| Compound | Symmetry | Theory | Remark | Result | measured |
|---|---|---|---|---|---|
| KRhBeH6 | P312 | r2SCAN + spin-orbit coupling | - | valence spin splitting 67 meV; conduction spin splitting 49 meV | - |
| CsK3Ag2As2 | Pm | r2SCAN + spin-orbit coupling | - | valence spin splitting 10 meV; conduction spin splitting 0.00 meV; conduction spin splitting coefficient α 0.16 eV Å | - |
| Co4CuGa11 | #10 | DFT (r2SCAN) | metallic, and in good metals electrons carry most of the heat | bulk over shear modulus 1.73; longitudinal sound speed 5.22 km/s; transverse sound speed 2.98 km/s; mean sound speed 3.31 km/s; Debye temperature 399 K; minimum lattice thermal conductivity 1.0 W/(m K) | - |
| Ba2FFeO3 | #129 | hybrid DFT (HSE06) | - | sizes of the largest moments within atomic spheres (Fe) 3.83 μB; sizes of the largest moments within atomic spheres (O) 0.20 μB | - |
| CeCs2Sc2Se6 | #12 | r2SCAN+rVV10 | - | elastic constant (C11) 66.4 GPa; elastic constant (C12) 22.7 GPa; elastic constant (C13) 16.7 GPa; elastic constant (C22) 67.9 GPa; elastic constant (C23) 17.8 GPa; elastic constant (C33) 58.9 GPa | - |
| Rb3Y2AcTe6 | C2/m | r2SCAN+rVV10 | - | electrons per atom (filled shells, Rb 4p) 6.0; band centre from the valence band top (filled shells, Rb 4p) -10.96 eV; electrons per atom (filled shells, Y 4d) 1.7; electrons per atom (filled shells, Ac 6d) 1.9; electrons per atom (filled shells, Ac 5f) 0.4; band centre from the valence band top (filled shells, Ac 5f) -2.26 eV | - |
| K5O6Os | #12 | DFT (r2SCAN) | - | energy of formation -1.54 eV per atom | - |
| Ag4CuZn5 | #123 | DFT (r2SCAN) | - | nearest neighbours (Cu–Zn) 2.53 Å; nearest neighbours (Ag–Zn) 2.74 Å | - |
| full-Heusler MnRh2Ti | - | DFT (r2SCAN) | - | mean Bader charge (Ti) 1.53 e; mean Bader charge (Mn) 0.72 e; mean Bader charge (Rh) -1.13 e | - |
| Ag3AlCa2Ga4 | #115 | DFT (r2SCAN) | - | field gradient Vzz (Ca) 1.41 ×10²¹ V/m²; field gradient's asymmetry (Ca) 0.13; quadrupole coupling size (Ca) 1.39 MHz; highest NQR line (Ca) 0.297 MHz; field gradient Vzz (Al) -0.87 ×10²¹ V/m²; field gradient's asymmetry (Al) 0.00 | - |
| AuCuF4 | #140 | DFT (r2SCAN) | - | mean Bader charge (Cu) 1.20 e; mean Bader charge (Au) 1.35 e; mean Bader charge (F) -0.64 e | - |
| Al4H2LiNaO12Si2 | #5 | r2SCAN shifted to the HSE06 gap | - | refractive index at long wavelengths 1.59; electronic permittivity 2.53; refractive index at 589 nm 1.60; birefringence at long wavelengths 0.003; birefringence at 589 nm 0.004; Abbe number 83 | Al4H2LiNaO12Si2 (ephesite): refractive index 1.624 (at 589 nm, middle principal value) |
| V4RuIr3 | Pmc21 | DFT (r2SCAN) | - | largest spin moment within a sphere 0.75 μB; best other order less best altermagnet -3.4 meV per magnetic atom | - |
| Ge13Ru4Sm3 | #223 | DFT (r2SCAN) | - | bulk modulus 119 GPa | - |
| AsSSm | #62 | DFT (r2SCAN) | - | energy of formation -1.83 eV per atom | - |
| BiMn4Sb3 | #25 | DFT (r2SCAN) | metallic, and in good metals electrons carry most of the heat | bulk over shear modulus 1.64; longitudinal sound speed 3.57 km/s; transverse sound speed 2.07 km/s; mean sound speed 2.30 km/s; Debye temperature 243 K; minimum lattice thermal conductivity 0.54 W/(m K) | - |